First-principles data

compound	system	theory	remark	result
F at the Σ17 (530)[001] symmetric tilt grain boundary in bcc Mo	interstitial, 3.46 solute atoms per nm²	PBEsol + Landauer transport	the same calculation in r2SCAN missed its lab check on pure metals' clean boundaries; the solute changed the boundary's structure; may not be converged	specific resistance added to the clean boundary's 0.106 fΩ m²; specific resistance 0.917 fΩ m²; mean electron reflection probability 53.2 %; Landauer conductance per area 0.5794 ×10¹⁵ S/m²
(0001)-oriented wurtzite Al₀.₆₇Sc₀.₃₃N between short-circuited titanium-terminated TiN(111) electrodes	8 cation planes thick, ordered alloy with zigzag chains of the rarer cation, rock-salt TiN strained to fit the film, abrupt single-domain model, with Al in place of all the outermost cations at its top interface, polarized toward the top interface	LDA on r2SCAN+rVV10 geometries	the same calculation in HSE06 missed its lab check; the electrode is strained by up to 5.6%	electron barrier (interface that the polarization points away from) 0.40 eV; electron barrier (interface that the polarization points toward) 1.33 eV; hole barrier (interface that the polarization points away from) 2.40 eV; hole barrier (interface that the polarization points toward) 1.46 eV
gas-phase abstraction Rh(EtCp)(chd) + H → Rh(cyclo[CH2CHCHCHCHCH])(EtCp) + H2	chd: 1,3-cyclohexadiene	ωB97M-V//ωB97X-D3(BJ)	-	Eckart tunneling factor at the highest transition state (100 °C) 2.4; Eckart tunneling factor at the highest transition state (200 °C) 1.7; Eckart tunneling factor at the highest transition state (300 °C) 1.5; Eckart tunneling factor at the highest transition state (400 °C) 1.3
amorphous In-Ga oxide (In:Ga = 3:1)	In atom (bonded to 6 O; 3.58 Å from the defect) at interstitial H (charge +1; as a hydroxyl; nearest metals Ga at 2.4 Å, In at 2.6 Å, In at 2.7 Å, In at 3.4 Å and In at 3.6 Å)	r2SCAN meta-GGA	such values missed their lab check, which had only other elements; a learned potential made the glass	quadrupole coupling C_Q of ¹¹⁵In 314 MHz; field-gradient asymmetry η 0.77